Computed values

Calculations on a sheet of MoW3Te8 with MACE-MPA-0 (machine-learned potential) yield a mixing enthalpy ΔH_mix with respect to MoTe2 and WTe2 in the same 2D structure of 1.213 meV per atom.
With LAK, we obtain for an atomically thin sheet of MoW2Te6 (remark: doubtful: it includes the strain energy of another functional's geometry) a mixing enthalpy ΔH_mix with respect to MoTe2 and WTe2 in the same 2D structure of -1.424 meV per atom.
Calculations on an atomically thin sheet of MoWTe4 with LDA (remark: doubtful: the cell and its end members may not have kept one structure) yield a mixing enthalpy ΔH_mix with respect to MoTe2 and WTe2 in the same 2D structure of -1.093 meV per atom.